Simulation summary

[r2SCAN+rVV10//rev-vdW-DF2] net reaction Mo(CH2CHCHCH2)3(gas) + 12 H2O(gas) → Mo(solid) + 12 CO(gas) + 21 H2(gas) (remark: this method missed its lab check, putting depositions too far uphill): reaction energy from total electronic energies = 21.37 eV, free energy of reaction, ΔGr, at 200 °C and a partial pressure of 1 bar for each gas = 4.31 eV, free energy of reaction, ΔGr, at 300 °C and a partial pressure of 1 bar for each gas = 1.67 eV, free energy of reaction, ΔGr, at 400 °C and a partial pressure of 1 bar for each gas = -1.00 eV